Calculated properties

| compound | space group | theory | gap slope with pressure [meV/GPa] | computed gap slope with log volume [eV] | computed least direct gap slope with log volume [eV] | hydrostatic bulk modulus [GPa] |
|---|---|---|---|---|---|---|
| TeO2F2 | P4/mmm | r²SCAN+rVV10 | -7.6 | 0.14 | -0.14 | 18.2 |
| C12H12Br2CdN4O6 | Fdd2 | r²SCAN+rVV10 | -61.4 | 0.87 | 0.87 | 14.1 |